Computed values

Co3O5Te (I4/mmm, No. 139) by r2SCAN+U+rVV10 -> density 6.38 g cm⁻³, ΔE vs. competing phases 281 meV atom⁻¹, electronic density of states at the Fermi level N(EF) 0.24 per eV per atom
AgAlO2 (silver aluminum oxide) (C2/m, No. 12) by r²SCAN -> density 4.74 g cm⁻³, ΔE vs. competing phases 160 meV atom⁻¹, energy of cohesion 5.06 eV per atom